DFT results

PET-OMat-S (machine-learned potential) run on Zr3RuZn2 (P4/mmm) finished: isotropic shear modulus μ (Hill approximation) = 41.65 GPa, VRH Young's modulus = 112.1 GPa, elastic stiffness constant C11 = 170.9 GPa, elastic stiffness constant C12 = 97.51 GPa, elastic stiffness constant C13 = 104.6 GPa, elastic stiffness constant C33 = 141.3 GPa
DFT-r2SCAN run on TiOsIrAl (F-43m) finished: average volume per atom = 14 Å³/atom
HISS run on Ti5Al2 (C2/m), at 3 GPa finished: average volume per atom = 16 Å³/atom
r²SCAN+D3(BJ) run on AsP3O4F4 (P1) finished: average volume per atom = 16 Å³/atom
DFT-PBEsol run on Y3InSc4Te4 (I4mm) finished: average volume per atom = 25 Å³/atom
WC run on KLiMgTe2 (P3m1) finished: electron band mass = 0.20 m₀
DFT-PBEsol run on YAgTe2 (P2_12_12_1) finished: computed minimum direct band gap = 0.496 eV
DFT-PBEsol run on La2NiZn (Amm2), at 3 GPa (remark: without LO-TO splitting) finished: top zone-centre optical mode = 198 cm^-1
DFT-PBEsol run on ScAgSiSn (Pmmm) finished: Voigt-Reuss-Hill Poisson ratio ν_VRH = 0.333, longitudinal sound velocity vl (polycrystalline) = 4.539 km/s, polycrystalline transverse sound velocity = 2.270 km/s, θD^el = 286.2 K
HSE06+D3 run on TiZr3SSe7 (P3m1), +1% biaxial strain in the (0001) plane, other dimensions held finished: average nearest-neighbour interatomic distance = 2.637 Å, shortest Se nearest-neighbour distance = 2.590 Å, distance from Se to its farthest first-shell neighbor = 2.691 Å
DSH+SOC run on Rb2MgZnSTe2 (Cm), on the lattice of K2MgZnSTe2 finished: computed minimum direct band gap = 3.775 eV
DFT-r2SCAN run on Sr2LaNbO6 (C2/m), on the lattice of Ba2LaNbO6 finished: lowest zone-center optical phonon frequency (negative if imaginary) = 19.51 cm^-1, ε∞ (isotropic average) = 4.268, mean long-wavelength refractive index = 2.066